DFT results

- BaSrTiSnO6 [Pmmm]: PBE (remark: doubtful: the cell and its end members may not have kept one structure) enthalpy of mixing ΔH_mix from the P4/mmm end members Ba2TiSnO6 and Sr2TiSnO6 2.107 meV/atom